First-principles data

La2Zr2O7 (space group Fd-3m); DFT (PBE); electron band mass 1.08 mₑ
LiSbO2 (space group P4mm), isolated sheet, 2 layers; DFT-LDA (remark: doubtful); E_vac − E_VBM 4.96 eV
arsenopyrite FeAsS (001) surface, 10.7 Å film; DFT (PBE) (remark: doubtful); average nearest-neighbor distance ⟨dNN⟩ 2.220 Å; film thickness t from the outermost nuclear positions 8.876 Å; shortest interatomic distance 2.137 Å
Fe2O3 (0001) surface (space group R-3c), 8.9 Å film; DFT (PBEsol); net magnetic moment μ 1.20 μB per atom
ScZn2Te3H (space group P-6m2); DFT (PBEsol); near-Fermi-level density of states (DOS, window half-width ≈ 0.2 eV) 0.150 states/eV per atom
ordered AlP0.4As0.6 (space group R3m); DFT (PBEsol); calculated maximum gap around the Fermi energy 1.253 eV; calculated energy gap between occupied and unoccupied states 1.253 eV
CrNbSe4 (space group Pmn21); rev-vdW-DF2; cell volume per atom 21.4 Å³ per atom
CoNi3Si8 (space group Pmmm); GFN1-xTB (tight binding); cell volume per atom 14.6 Å³ per atom